First-principles data

compound; symmetry; case; functional; remark; result
VBO3; P-1; -; DFT-PBE; -; "density 4.49 g/cm³; energy above competing phases 65 meV/atom; cohesive energy 6.46 eV/atom"
Mg2P3I; C2/c; -; r²SCANh; -; magnetic moment 0.00 μB per atom
CoTi2S4; Fd-3m; -; DFT-PBEsol; the magnetic order is undecided; "largest atomic moment 1.11 μB; magnetisation 0.11 T; size of the spin polarisation at Fermi level 73 %; lead of parallel spins over the best other order 4 meV per magnetic atom"
RuPt2Al3; P-3m1; -; DFT (r2SCAN); -; magnetic moment 0.00 μB per atom
pyrite-type SnO2; -; -; r²SCAN+rVV10; -; magnetic moment 0.00 μB per atom
TiTaCu; P4/nmm; -; DFT (r2SCAN); -; calculated band gap 0.00 eV
La2ThGeSe3; Cc; start: r²SCAN; GW (G₀W₀@r²SCAN); -; calculated band gap 0.64 eV
ScTiV2B6; Amm2; -; DFT (r2SCAN); -; formation energy -0.91 eV per atom
Lu3AuO6; C2/m; -; hybrid DFT (HSE06); -; calculated least direct gap 3.46 eV
Na3Mn2S4; C2/c; -; DFT (r2SCAN); -; calculated band gap 0.00 eV
La4Y7Mg7Zn2; P4mm; -; DFT (r2SCAN); -; formation energy -0.15 eV per atom
K2NaRhF6; Fm-3m; -; DFT (r2SCAN); -; magnetic moment 0.00 μB per atom
TaMoCo3Si; P63mc; -; DFT (r2SCAN); -; "density 10.95 g/cm³; cohesive energy 5.70 eV/atom; states at Fermi level 0.889 per eV per atom"
BaScF5; P4/nmm; -; r²SCAN+rVV10; -; formation energy -4.25 eV per atom
PbTa2O6; P4/mmm; -; DFT (r2SCAN); -; "density 8.83 g/cm³; energy above competing phases 60 meV/atom; cohesive energy 6.68 eV/atom"
CaSiN2; I-42d; -; DFT (r2SCAN); -; "density 3.33 g/cm³; cohesive energy 5.51 eV/atom"
TaNbSe4; P-6m2; -; r²SCAN+rVV10; -; formation energy -0.97 eV per atom
Pb(OH)3; P1; -; DFT (r2SCAN); -; "density 5.88 g/cm³; energy above competing phases 15 meV/atom; cohesive energy 3.67 eV/atom"
Cr(NH3)2F3; C2/m; -; r²SCAN+rVV10; -; "density 2.45 g/cm³; energy above competing phases 2 meV/atom; cohesive energy 3.87 eV/atom"
BeCr2O4; Fd-3m; -; r²SCAN+U; -; formation energy -2.52 eV per atom
RbTaO3; R3m; -; r²SCAN+rVV10; -; calculated least direct gap 3.35 eV
Tl5ScO4; C2/m; -; r²SCAN+rVV10; -; volume 21.4 Å³ per atom
Gd3CuO6; C2/m; -; DFT (r2SCAN); -; magnetic moment 0.00 μB per atom
orthorhombic CsSnBr3; Pnma; -; r²SCAN+rVV10; -; formation energy -1.36 eV per atom
NaZn2InSe4; R-3m; -; hybrid DFT (HSE06); -; calculated least direct gap 2.20 eV
KSc(SO4)2; P-3m1; -; hybrid DFT (HSE06); -; formation energy -2.14 eV per atom
TbIrPt2Ge4; C2/m; -; DFT (r2SCAN); -; volume 17.8 Å³ per atom
KNaNi2H6; P63/mmc; -; DFT (r2SCAN); -; "density 3.22 g/cm³; energy above competing phases 63 meV/atom; cohesive energy 2.70 eV/atom; states at Fermi level 0.06 per eV per atom"
Cr2ReO6; P42/mnm; -; r²SCAN+U; -; magnetic moment 0.78 μB per atom
CdS2O7; P21; -; DFT (r2SCAN); -; least direct gap in r2SCAN, from whose bands the model starts 5.16 eV
U2Co3Al; P63/mmc; -; DFT (r2SCAN); -; volume 14.6 Å³ per atom
BaPb2I3Cl3; P-6; -; HSE06+D3; -; volume 30.1 Å³ per atom